{"formula": "LaF3(0001) surface", "case": "ligand transfer F* + Ga(CH3)3 → CH3* + GaF(CH3)2, which hands CH3 to a top La atom (originally bonded to 9 F), 1.33 nm² surface cell", "xc": "r2SCAN+rVV10", "interatomic C-La distance in the activated complex (bond made by the reaction) [Å]": 2.59, "interatomic Ga-F distance in the activated complex (bond made by the reaction) [Å]": 1.92, "Ga-C separation at the saddle point (bond broken in the reaction) [Å]": 3.01, "lower bound on the magnitude of the transition-state imaginary frequency [cm⁻¹]": 84}